Simulation summary

We ran r²SCAN+rVV10 on C28H26N2O4Ti (C2) and found that its formation energy per atom is -0.18 eV/atom.
When orthorhombic Mg3IrAg2 (No. 65) is calculated with DFT (r2SCAN), the avg. Bader charge (Mg) is 1.58 e, the avg. Bader charge (Ir) is -2.39 e and the avg. Bader charge (Ag) is -1.18 e.
When RbY2InSe4 (P-6m2) is calculated with r²SCAN+rVV10 shifted to the HSE06 gap, the ordinary refractive index at 589 nm is 2.76 and the nc(589 nm) is 2.81.
When monoclinic PbCdInCl5 (No. 15) is calculated with r²SCAN+rVV10, the In quadrupolar coupling magnitude is 127 MHz and the highest zero-field quadrupole resonance frequency of the In nuclei is 20.8 MHz.
When tetragonal Ra2PoO4 (No. 139) is calculated with DFT (r2SCAN), the NN Po–O separation is 2.22 angstrom and the NN Ra–O separation is 2.65 angstrom.
We ran r²SCAN+U on hexagonal FePO4 (No. 181) and found that its hole effective mass in the ab plane is 2.6 m_0 and its hole eff. mass (c direction) is 3.3 m_0.
When monoclinic Cu3SnBr2F6 (No. 12) is calculated with r²SCAN+U, the mean atomic volume is 19.3 A^3/atom.
When monoclinic FeAs4 (No. 12) is calculated with DFT (r2SCAN), the mean atomic volume is 18.1 A^3/atom.
We ran DFT (r2SCAN) on rhombohedral W4Cr9 (No. 166) and found that its stiffness coefficient c11 is 413 GPa, its stiffness coefficient c12 is 220 GPa, its stiffness coefficient c13 is 164 GPa, its stiffness coefficient c33 is 461 GPa, its stiffness coefficient c44 is 97.5 GPa and its stiffness coefficient c14 is 14.0 GPa.
When HfGa2Al6 (C2/m) is calculated with DFT (r2SCAN), the hafnium 5d occupation number per atom is 3.5, the mean energy of the filled hafnium 5d states measured from the Fermi level is -2.34 eV, the gallium 4s occupation number per atom is 1.1, the mean energy of the filled gallium 4s states measured from the Fermi level is -6.25 eV, the gallium 4p occupation number per atom is 2.1 and the mean energy of the filled gallium 4p states measured from the Fermi level is -4.08 eV.
When monoclinic Au6GaSb2 (No. 12) is calculated with DFT (r2SCAN), the interband ε2 at 3 eV is 9.5 and the interband ε2 at 5 eV is 5.0.
When tetragonal La2AgZn4In3 (No. 115) is calculated with DFT (r2SCAN), the mean atomic volume is 22.4 A^3/atom.
When tetragonal Sr2MgIn3Sn4 (No. 115) is calculated with DFT (r2SCAN), the indium 5s occupation number per atom is 1.2, the mean energy of the filled indium 5s states measured from the Fermi level is -6.11 eV, the indium 5p occupation number per atom is 2.2, the mean energy of the filled indium 5p states measured from the Fermi level is -3.75 eV, the tin 5s occupation number per atom is 1.5 and the mean energy of the filled tin 5s states measured from the Fermi level is -7.42 eV.
We ran r²SCAN shifted to the HSE06 gap on monoclinic KEuCr2O8 (No. 12) and found that its absorption threshold for vertical transitions at α = 1 μm⁻¹ is 3.35 eV, its calculated offset of the absorption onset above the band gap is 0.03 eV, its absorption threshold for vertical transitions at α = 10 μm⁻¹ is 4.02 eV, its direct-transition absorption coefficient α(589 nm) is 0.00 per μm and its maximum theoretical PV efficiency for a 0.5-micrometer-thick absorber (direct absorption only) is 1.8 %.
When orthorhombic Ni5Sb (No. 65) is calculated with DFT (r2SCAN), the Fermi-level DOS including spin-orbit effects is 1.16 per eV per atom.
We ran DFT (r2SCAN) on hexagonal UFeGa (No. 189) and found that its calculated E_gap with SO coupling is 0.00 eV.
We ran DFT (r2SCAN) on tetragonal TiTaZn2 (No. 99) and found that its Fermi-level DOS including spin-orbit effects is 0.48 per eV per atom and its cohesive energy per atom with spin-orbit coupling (SOC) is 3.88 eV/atom.
When K2MgPb (Cmcm) is calculated with hybrid DFT (HSE06), the calculated E_gap with SO coupling is 0.00 eV.
When orthorhombic ordered Ba0.5Ca0.5PdAl2 (No. 38) is calculated with DFT (r2SCAN), the reflectance (λ = 450 nm) is 45 %, the reflectance (λ = 550 nm) is 43 %, the reflectance (λ = 633 nm) is 51 % and the reflectance (λ = 650 nm) is 54 %.
When cubic Ba2CoUO6 (No. 225) is calculated with r²SCAN+U shifted to the HSE06 gap, the long-wavelength refractive index is 2.12, the clamped-ion dielectric permittivity ε(∞) is 4.49, the refractive index at a wavelength of 589 nm is 2.18, the Abbe number Vd is 23, the absorption threshold for vertical transitions at α = 1 μm⁻¹ is 3.84 eV and the calculated offset of the absorption onset above the band gap is 0.87 eV.
We ran DFT (r2SCAN) on cubic Nb3Al3N (No. 227) and found that its avg. Bader charge (Nb) is 0.75 e, its avg. Bader charge (Al) is -0.18 e and its avg. Bader charge (N) is -1.71 e.
When monoclinic Sr2BiPtO6 (No. 12) is calculated with DFT (r2SCAN), the net magnetization is 0.00 μ_B/atom.
We ran DFT (r2SCAN) on rhombohedral Li6TeO6 (No. 148) and found that its avg. Bader charge (Li) is 0.90 e, its avg. Bader charge (Te) is 3.41 e and its avg. Bader charge (O) is -1.46 e.
When tetragonal Sc4Ni3Ga16 (No. 123) is calculated with DFT (r2SCAN), the ħω_p (intraband, unscreened) is 3.53 eV, the minimum unscreened plasma energy over polarizations is 2.48 eV, the first (lowest) plasmon energy is 14.85 eV, the total solar absorptance of an opaque surface is 38 %, the visible transmittance T_vis at a film thickness of 10 nm is 14 % and the width of the hyperbolic region is 0.00 eV.